Simulation summary

Formula	Symmetry	System	Theory	Remark	Result
beta-trisilicon tetranitride	-	Gd substitutional on Si	HSE06	this charge state isn't settled	d_NN(Gd–N) at q = -3 2.12 Å; displacement of Gd from the lattice site in charge state -3 0.26 Å
GaAl7N8	Cm, no. 8	Gd substitutional on Ga, an ordered alloy	HSE06	-	d_NN(Gd–N) at q = +1 2.16 Å; displacement of Gd from the lattice site in charge state +1 0.16 Å; d_NN(Gd–N) at q = 0 2.17 Å; displacement of Gd from the lattice site in charge state 0 0.05 Å